First-principles data

rev-vdW-DF2 predicts that the band of the antisymmetric Hf-Cl stretch of Cl bonded to Hf (one mode per cell) at the reacting site after the step Zr-O-H* + HfCl4 → Zr-O-HfCl3* + HCl (earlier: ZrCl4 binds at O-H and loses Cl as HCl, then H2O replaces the grafted group's Cl with OH, releasing HCl (three times)) on α-cristobalite SiO2(101) with 4.9 single silanols per nm² (1.6 nm² cell) (remark: not checked against measurements; the product may have lower forms; less sure, as it couples to atoms that were held) has an IR intensity per cell with the field normal to the surface of 0.1 km/mol.
DD-PBE0 on r²SCAN geometries gives atomic Ca incorporated interstitially in silicon-rich a-SiN:H ([H] = 13 at.%) (charge state +2, E_F at midgap, averaged over the lowest-energy site of each cell) (remark: not checked against measurements; the glass is a bond-switching model) a solution energy relative to an isolated Ca atom of -2.52 eV.
r²SCAN-D4/SMD//B3LYP-D4 predicts that Si–O bond cleavage in Si(OSiH3)2F-OSiH3 (SiO2 cluster model) by acetic acid in aqueous solution (3 extra explicit H2O, [etchant] = 1 M, associative pathway) (remark: this method missed its lab check) has an overall free-energy barrier ΔG‡ (25 °C, largest climb from the reactants or any earlier minimum) of 79.0 kJ/mol and a common logarithm of the transition-state theory (TST) rate per bond per second in 1 molar etchant at 25 °C of -1.0.
GGA-PBEsol gives diffusion of the interstitial N along the coincidence interface of Al3Sc(111) with N-terminated TiN(111) (matched at 1:4 surface cells, rotated by 0°, TiN strained by -3.4% and -3.4%) (remark: the same calculation in r2SCAN missed its lab check; an idealized interface) an activation energy for migration along [10-1] of 0.21 eV, an activation energy for migration along [-12-1] of 0.21 eV, a migration barrier along the easiest direction, referenced to bulk of -0.89 eV and a migration barrier in the easiest direction minus the bulk's, plus the segregation energy of -0.86 eV.
ωB97X-D3(BJ) gives an intermediate in the gas-phase ligand-exchange reaction HfCl4 + BBr3 → HfBrCl3 + BBr2Cl (singlet state, after bond formation but before bond cleavage) a d(B–Cl) for the bond formed by the reaction of 1.87 Å and a MBO(B–Cl) for the bond formed during the reaction of 0.98.
r2SCAN meta-GGA predicts that a Ga atom (neighbours O at 1.82, 1.84, 1.86 and 1.90 Å; nearest metal Ga at 3.02 Å; 2.58 Å from the defect) at interstitial H (charge +1; as a hydroxyl; nearest metals Ga at 2.4 Å, Zn at 2.5 Å, Ga at 2.5 Å, Ga at 2.6 Å and Zn at 3.3 Å) in amorphous Ga-Zn-O with Ga:Zn = 2:1 (remark: such values missed their lab check; a learned potential made the glass) has a C_Q(⁷¹Ga) of 21.0 MHz and an asymmetry parameter η of the electric field gradient tensor of 0.67.
r²SCAN+rVV10 gives the removal of one surface atom as TiBr4(g) on initially bare rutile TiO2(110), after adsorbing 5.2 HBr per nm² (1.15 nm² cell) (remark: not checked against measurements; a rebuilt layer, which a real surface needn't reach; an upper bound; sensitive to the slab's thickness) a minimum removal energy over the sites sampled, any ligands coming from the surface of 3.73 eV.
r²SCAN on HSE06 geometries predicts that Cd on Sn's site in rutile SnO2 in P42/mnm (charge -1, spin 1/2, about C2h symmetry, nucleus: Sn with 6 O at 2.01 to 2.08 Å, 3.63 Å from the atom with the most spin, mean of 4 alike) has a ∫(ρ↑ − ρ↓) dV over the atom's Voronoi cell of 0.000 electrons.